Simulation summary

Rh growth on Rh(111) by thermal ALD with alternating pulses of Rh(C2H4)2(acac) and HCHO, doses: 10 Pa for 2 s then 100 Pa for 10 s, with 5 s purges, acac: acetylacetonate by a mean-field microkinetic model on rev-vdW-DF2 (worse than guessing on published processes) (remark: this model missed its lab check; the model has no sink for the precursor's carbon, so any that stays limits growth; no growth of Rh, with solid C favoured; that may be false, as this functional puts deposition too far uphill) => net Rh atom uptake per ALD cycle at 100 °C 0.00 atoms/nm², net Rh atom uptake per ALD cycle at 200 °C 0.0071 atoms/nm²